Relaxed structures from a DFT study of the aqueous cleavage of the Si-Si bond of SiF3-SiF3 (a cluster model of silicon) by HF2⁻; 3 further explicit waters

They can include metastable forms and fragments. Learned potentials proposed many of the starting structures.

The reactants' complex (8 F, 7 H, 3 O and 2 Si atoms, charge -1, singlet), relaxed in B3LYP-D4 in a continuum of water:
20
pbc="F F F"
F -1.744 0.122 1.309
Si -1.197 1.297 0.375
F -1.313 2.609 1.304
F -2.357 1.566 -0.704
Si 0.868 1.188 -0.597
F 1.85 -0.067 -0.474
F 1.778 2.435 -0.131
F 0.754 1.45 -2.182
F -0.262 -2.651 0.058
F -0.718 -0.648 -1.068
O 0.866 0.777 2.044
O -1.816 -0.527 -3.523
O 1.109 -1.918 2.332
H -0.468 -1.787 -0.443
H 1.031 -0.188 2.198
H 1.664 1.237 2.343
H -1.314 0.156 -3.991
H -1.404 -0.565 -2.63
H 2.019 -2.243 2.253
H 0.654 -2.244 1.527

The products' complex (8 F, 7 H, 3 O and 2 Si atoms, charge -1, singlet), relaxed in B3LYP-D4 in a continuum of water:
20
pbc="F F F"
F 1.947 1.309 -0.416
Si 0.415 1.838 0.023
F 0.239 2.809 -1.328
F -1.126 2.184 0.606
Si -2.632 -0.523 -0.578
F -1.912 -1.535 -1.577
F -4.109 -1.134 -0.427
F -2.016 -0.72 0.88
F 1.075 3.077 0.948
F -0.256 0.478 -0.835
O 0.575 0.687 1.534
O 2.005 -1.463 1.303
O 1.348 -1.711 -1.322
H 1.172 -0.135 1.448
H 0.769 -2.461 -1.527
H -0.286 0.374 1.857
H 1.862 -1.671 0.344
H 2.956 -1.298 1.394
H 0.749 -0.937 -1.264
H -2.773 0.832 -1.063

An intermediate (8 F, 7 H, 3 O and 2 Si atoms, charge -1, singlet), relaxed in B3LYP-D4 in a continuum of water:
20
pbc="F F F"
F 0.693 2.977 -1.234
Si -0.511 2.161 -0.342
F -1.739 2.739 -1.371
F -0.692 3.465 0.703
Si -0.211 0.3 -1.834
F -0.418 0.62 -3.421
F -1.153 -1.021 -1.656
F 1.276 -0.406 -1.872
F 0.745 1.508 0.704
F -1.686 1.257 0.558
O 2.137 -2.246 0.104
O 0.909 -0.796 1.82
O -1.603 -1.144 1.75
H 1.395 -1.416 1.157
H -0.096 -1.053 1.824
H 1.936 -1.79 -0.735
H 1.761 -3.136 0.008
H 0.919 0.125 1.419
H -1.774 -0.298 1.276
H -1.887 -1.845 1.142

An intermediate (8 F, 7 H, 3 O and 2 Si atoms, charge -1, singlet), relaxed in B3LYP-D4 in a continuum of water:
20
pbc="F F F"
F -0.883 -2.765 -1.379
Si 0.325 -1.763 -0.751
F 1.479 -0.654 -0.12
F 1.482 -2.894 -0.971
Si -0.023 -0.278 -2.51
F -1.391 -0.376 -3.35
F 1.078 -0.625 -3.656
F 0.253 1.291 -2.285
F -1.806 0.331 -0.723
F -0.331 -1.898 0.75
O -0.927 -0.239 2.958
O -1.08 1.698 1.078
O 1.551 2.028 0.553
H -1.046 1.077 1.854
H -0.126 1.924 0.903
H -0.181 -0.147 3.572
H 1.671 1.083 0.33
H -1.483 0.956 0.078
H 2.078 2.167 1.354
H -0.641 -0.916 2.316

An intermediate (8 F, 7 H, 3 O and 2 Si atoms, charge -1, singlet), relaxed in B3LYP-D4 in a continuum of water:
20
pbc="F F F"
F 0.116 0.849 2.512
Si -0.459 -0.671 2.376
F 1.115 -1.196 1.952
F -0.407 -1.66 3.664
Si -1.703 1.367 -1.455
F -1.589 -0.135 -2.251
F -2.462 2.172 -2.715
F -3.094 1.005 -0.595
F -0.994 -1.216 0.943
F -1.99 -0.158 2.788
O 1.235 1.978 -0.042
O 2.147 -0.361 -0.326
O 0.829 -1.466 -2.207
H 1.806 0.629 -0.252
H 0.673 -2.405 -2.017
H 0.331 1.921 -0.47
H 1.613 -0.82 -1.087
H 1.855 -0.785 0.522
H -0.061 -1.057 -2.249
H 1.04 2.011 0.911
